Ni3Ru3Al4Te2 [P-4m2] / HSE / density 7.13 g/cm³ / energy above competing phases 159 meV/atom
Cu₉O₈(O₂) [P-1] / r2SCAN+U+rVV10 / density 6.31 g/cm³ / energy above competing phases 71 meV/atom